compound, system, method, remark, result
amorphous Ga-Zn oxide (Ga:Zn = 5:1), "O atom (bonded to 3 Ga; 2.46 Å from the defect) at an O vacancy holding two H (charge 0; as two H on metals; the missing O was bonded to 3 Ga; nearest metals Ga at 1.7 Å, Ga at 1.9 Å, Ga at 2.3 Å, Ga at 3.3 Å and Ga at 3.4 Å)", LAK on r2SCAN geometries, such values missed their lab check; a learned potential made the glass, ¹⁷O quadrupolar coupling constant C_Q 3.27 MHz
a-InGaZnO (In:Ga:Zn = 2:1:3), "O atom (bonded to 1 In, 1 Ga and 2 Zn; 2.91 Å from the defect) at an O vacancy (charge 0; the missing O was bonded to 3 In and 1 Zn; nearest metals In at 1.9 Å, Zn at 2.3 Å, In at 2.4 Å, In at 2.5 Å and Zn at 2.8 Å)", HSE06 on r2SCAN geometries, such values missed their lab check; a learned potential made the glass; it may ionize in a larger cell, ¹⁷O quadrupolar coupling constant C_Q -2.45 MHz
a-InGaZnO (In:Ga:Zn = 3:1:1), "O atom (bonded to 1 In, 2 Ga and 1 Zn at 1.86 to 2.30 Å), defect-free, quenched sample 7", r2SCAN with semicore states, "such values missed their lab check; a learned potential made the glass; the sign means little, as η is near 1", ¹⁷O quadrupolar coupling constant C_Q 3.36 MHz
amorphous In-Ga-Zn oxide (In:Ga:Zn = 2:3:1), "O atom (bonded to 3 Ga at 1.84 to 1.98 Å), defect-free, quenched sample 5", LAK on r2SCAN geometries, such values missed their lab check; a learned potential made the glass, ¹⁷O quadrupolar coupling constant C_Q 5.54 MHz
In-Ga-O in the amorphous phase (In:Ga at. ratio 1:5), "O atom (bonded to 1 In and 2 Ga; 3.19 Å from the defect) at an O vacancy (charge 0; the missing O was bonded to 3 Ga; nearest metals Ga at 1.5 Å, Ga at 1.7 Å, Ga at 1.9 Å, Ga at 3.6 Å and Ga at 3.6 Å)", HSE06 on r2SCAN geometries, such values missed their lab check; a learned potential made the glass, ¹⁷O quadrupolar coupling constant C_Q 5.47 MHz
a-InGaZnO (In:Ga:Zn = 1:4:1), "O atom (bonded to 2 Ga and 1 Zn; 3.79 Å from the defect) at an O vacancy (charge +2; the missing O was bonded to 1 In, 1 Ga and 1 Zn; nearest metals Ga at 2.4 Å, Zn at 2.6 Å, In at 2.6 Å, Ga at 2.8 Å and Ga at 2.9 Å)", LAK on r2SCAN geometries, such values missed their lab check; a learned potential made the glass, ¹⁷O quadrupolar coupling constant C_Q 5.78 MHz
In-Zn-O in the amorphous phase (In:Zn at. ratio 1:5), "O atom (bonded to 2 In and 1 Zn; 3.63 Å from the defect) at an O vacancy holding one H (charge +1; as H on metal; the missing O was bonded to 1 In and 3 Zn; nearest metals Zn at 2.0 Å, Zn at 2.2 Å, In at 2.6 Å, Zn at 2.7 Å and Zn at 3.2 Å)", HSE06 on r2SCAN geometries, such values missed their lab check; a learned potential made the glass, ¹⁷O quadrupolar coupling constant C_Q 6.01 MHz
a-InGaZnO (In:Ga:Zn = 4:2:3), "O atom (bonded to 1 In, 1 Ga and 2 Zn; 3.27 Å from the defect) at an O vacancy (charge +2; the missing O was bonded to 1 In, 1 Ga and 1 Zn; nearest metals In at 2.3 Å, Zn at 2.7 Å, Zn at 2.7 Å, Ga at 3.2 Å and Ga at 3.4 Å)", r2SCAN, such values missed their lab check; a learned potential made the glass; includes a lasting rearrangement of the glass, ¹⁷O quadrupolar coupling constant C_Q 1.44 MHz; electric field gradient asymmetry parameter 0.36
melt-quenched amorphous InGaZnO4 (quench rate 270 K/ps), "O atom (bonded to 1 In, 1 Ga and 1 Zn; 3.92 Å from the defect) at an O vacancy with one H 4.0 Å away (charge -1; as H on metal; the missing O was bonded to 2 In and 1 Ga; the metals nearest to the vacant site are Zn at 1.7 Å, In at 2.0 Å, In at 2.5 Å, Zn at 3.0 Å and Ga at 3.5 Å)", HSE06 on r2SCAN geometries, "such values missed their lab check; a learned potential made the glass; it may ionize in a larger cell; metals trap two of the electrons, and in HSE06 such forms are almost never as stable as charge +1", ¹⁷O quadrupolar coupling constant C_Q 4.35 MHz
In-Ga-O in the amorphous phase (In:Ga at. ratio 2:1), "O atom (bonded to 2 In and 1 Ga; 3.21 Å from the defect) at an O vacancy (charge +2; the missing O was bonded to 1 In and 2 Ga; nearest metals Ga at 2.1 Å, In at 2.2 Å, Ga at 2.6 Å, Ga at 2.8 Å and In at 3.6 Å)", LAK on r2SCAN geometries, "such values missed their lab check; a learned potential made the glass; includes a lasting rearrangement of the glass; the sign means little, as η is near 1", ¹⁷O quadrupolar coupling constant C_Q -4.75 MHz
In-Ga-O in the amorphous phase (In:Ga at. ratio 1:1), "O atom (bonded to 2 In and 1 Ga; 2.80 Å from the defect) at an O vacancy with one H 4.3 Å away (charge -1; as H on metal; the missing O was bonded to 1 In and 2 Ga; the metals nearest to the vacant site are Ga at 1.6 Å, Ga at 1.7 Å, In at 1.8 Å, Ga at 2.7 Å and Ga at 4.2 Å)", r2SCAN, "such values missed their lab check; a learned potential made the glass; metals trap two of the electrons, and in HSE06 such forms are almost never as stable as charge +1", ¹⁷O quadrupolar coupling constant C_Q 3.52 MHz; electric field gradient asymmetry parameter 0.77
Ga-Zn-O in the amorphous phase (Ga:Zn at. ratio 2:1), "O atom (bonded to 3 Ga; 2.78 Å from the defect) at interstitial H (charge -1; as H on metal; nearest metals Zn at 1.7 Å, Ga at 1.7 Å, Ga at 2.8 Å, Ga at 3.0 Å and Ga at 3.4 Å)", HSE06 on r2SCAN geometries, such values missed their lab check; a learned potential made the glass; usually not the lowest form at this charge, ¹⁷O quadrupolar coupling constant C_Q 6.16 MHz
Ga-Zn-O in the amorphous phase (Ga:Zn at. ratio 1:5), "O atom (of a hydroxyl; neighbours Zn at 2.01 Å (which has 4 O), Zn at 2.03 Å (4 O), Zn at 2.07 Å (4 O); H at 0.968 Å; 0.97 Å from the defect) at interstitial H (charge +1; as a hydroxyl; nearest metals Zn at 2.3 Å, Zn at 2.5 Å, Zn at 2.5 Å, Zn at 2.6 Å and Zn at 2.7 Å)", LAK on r2SCAN geometries, such values missed their lab check; a learned potential made the glass, ¹⁷O quadrupolar coupling constant C_Q -6.56 MHz; electric field gradient asymmetry parameter 0.11
In-Ga-O in the amorphous phase (In:Ga at. ratio 3:1), "O atom (bonded to 3 In; 3.45 Å from the defect) at interstitial H (charge -1; as a hydroxyl; nearest metals Ga at 2.3 Å, Ga at 2.4 Å, In at 2.8 Å, In at 3.0 Å and In at 3.1 Å)", r2SCAN, "such values missed their lab check; a learned potential made the glass; it may ionize in a larger cell; metals trap two of the electrons, and in HSE06 such forms are almost never as stable as charge +1", ¹⁷O quadrupolar coupling constant C_Q 5.05 MHz; electric field gradient asymmetry parameter 0.34
In-Ga-O in the amorphous phase (In:Ga at. ratio 1:2), "O atom (bonded to 3 Ga; 2.89 Å from the defect) at an O vacancy (charge 0; the missing O was bonded to 3 Ga; nearest metals Ga at 1.5 Å, In at 2.2 Å, Ga at 2.8 Å, Ga at 2.9 Å and Ga at 3.4 Å)", r2SCAN, such values missed their lab check; a learned potential made the glass, ¹⁷O quadrupolar coupling constant C_Q 5.30 MHz; electric field gradient asymmetry parameter 0.73
Ga-Zn-O in the amorphous phase (Ga:Zn at. ratio 1:1), "O atom (bonded to 1 Ga and 2 Zn; 3.27 Å from the defect) at an O vacancy (charge 0; the missing O was bonded to 2 Ga and 1 Zn; nearest metals Zn at 1.4 Å, Ga at 1.7 Å, Ga at 3.0 Å, Ga at 3.1 Å and Ga at 3.4 Å)", r2SCAN, such values missed their lab check; a learned potential made the glass, ¹⁷O quadrupolar coupling constant C_Q 4.93 MHz; electric field gradient asymmetry parameter 0.57
In-Zn-O in the amorphous phase (In:Zn at. ratio 5:1), "O atom (bonded to 3 In; 3.72 Å from the defect) at an O vacancy (charge 0; the missing O was bonded to 3 In; nearest metals In at 1.8 Å, In at 1.9 Å, In at 2.4 Å, Zn at 3.0 Å and In at 3.8 Å)", LAK on r2SCAN geometries, such values missed their lab check; a learned potential made the glass, ¹⁷O quadrupolar coupling constant C_Q 4.51 MHz
In-Zn-O in the amorphous phase (In:Zn at. ratio 2:1), "O atom (bonded to 3 In and 1 Zn; 3.08 Å from the defect) at an O vacancy holding one H (charge -1; as H on metal; the missing O was bonded to 3 In; nearest metals In at 1.8 Å, In at 2.1 Å, In at 2.7 Å, In at 3.5 Å and In at 3.6 Å)", r2SCAN, "such values missed their lab check; a learned potential made the glass; it may ionize in a larger cell; metals trap two of the electrons, and in HSE06 such forms are almost never as stable as charge +1", ¹⁷O quadrupolar coupling constant C_Q -2.00 MHz; electric field gradient asymmetry parameter 0.82
In-Zn-O in the amorphous phase (In:Zn at. ratio 1:2), "O atom (bonded to 1 In and 3 Zn; 3.56 Å from the defect) at an O vacancy (charge 0; the missing O was bonded to 2 In and 2 Zn; nearest metals In at 1.7 Å, Zn at 2.1 Å, Zn at 2.4 Å, In at 2.6 Å and Zn at 3.2 Å)", HSE06 on r2SCAN geometries, such values missed their lab check; a learned potential made the glass; it may ionize in a larger cell, ¹⁷O quadrupolar coupling constant C_Q -2.26 MHz
a-InGaZnO (In:Ga:Zn = 2:1:2), "O atom (bonded to 2 In, 1 Ga and 1 Zn; to 2 In and 1 Ga without the defect; 3.61 Å from the defect) at an O vacancy holding one H (charge -1; as H on metal; the missing O was bonded to 3 In and 1 Zn; nearest metals In at 1.8 Å, In at 2.2 Å, Zn at 2.2 Å, In at 2.3 Å and Zn at 3.7 Å)", HSE06 on r2SCAN geometries, "such values missed their lab check; a learned potential made the glass; it may ionize in a larger cell; metals trap two of the electrons, and in HSE06 such forms are almost never as stable as charge +1", ¹⁷O quadrupolar coupling constant C_Q 2.99 MHz
a-InGaZnO (In:Ga:Zn = 1:1:2), "O atom (bonded to 2 In and 2 Zn; 3.30 Å from the defect) at interstitial H (charge +1; as a hydroxyl; nearest metals Ga at 2.5 Å, In at 2.7 Å, Zn at 2.7 Å, Zn at 2.7 Å and Zn at 2.9 Å)", HSE06 on r2SCAN geometries, such values missed their lab check; a learned potential made the glass, ¹⁷O quadrupolar coupling constant C_Q -2.50 MHz
a-InGaZnO (In:Ga:Zn = 1:3:2), "O atom (bonded to 2 Ga and 1 Zn; 2.73 Å from the defect) at an O vacancy with one H 2.5 Å away (charge -1; as H on metal; the missing O was bonded to 2 In, 1 Ga and 1 Zn; the metals nearest to the vacant site are In at 1.8 Å, In at 1.9 Å, Ga at 2.3 Å, Zn at 2.5 Å and Zn at 3.7 Å)", r2SCAN, "such values missed their lab check; a learned potential made the glass; metals trap two of the electrons, and in HSE06 such forms are almost never as stable as charge +1", ¹⁷O quadrupolar coupling constant C_Q -3.44 MHz; electric field gradient asymmetry parameter 0.79
amorphous In-Ga-Zn oxide (In:Ga:Zn = 5:1:3), "O atom (bonded to 3 In; 2.96 Å from the defect) at interstitial H (charge -1; as H on metal; nearest metals In at 1.8 Å, In at 1.9 Å, Zn at 2.8 Å, Ga at 2.9 Å and Zn at 3.2 Å)", r2SCAN, "such values missed their lab check; a learned potential made the glass; usually not the lowest form at this charge; the sign means little, as η is near 1", ¹⁷O quadrupolar coupling constant C_Q 5.05 MHz; electric field gradient asymmetry parameter 0.90
amorphous In-Zn oxide (In:Zn = 1:3), "O atom (neighbours Zn at 1.91 Å (which has 4 O), Zn at 1.93 Å (4 O), In at 2.08 Å (4 O); 2.58 Å from the defect) at an O vacancy holding two H (charge 0; as two H on metals; the missing O was bonded to 3 In and 1 Zn; nearest metals In at 1.7 Å, Zn at 2.3 Å, In at 2.4 Å, In at 2.7 Å and In at 3.6 Å)", r2SCAN, "such values missed their lab check; a learned potential made the glass; the sign means little, as η is near 1", ¹⁷O quadrupolar coupling constant C_Q 5.14 MHz; electric field gradient asymmetry parameter 0.89